At the HSE06 level, a dangling bond on a Si atom bonded to three O atoms, near the interface of nitrided SiO2 on Si0.75Ge0.25(110) strained to Si (6.1 Å into the amorphous SiO2 from interface 1, total charge 0, reaction: Si• + H2O → Si-OH + H) (remark: one path at one site in one model; the bonds that change differ from those named; only one step of a longer route, starting from an intermediate; not checked against measurements) shows a transition-state energy relative to the isolated neutral dangling bond and gas-phase H2O of 0.41 eV.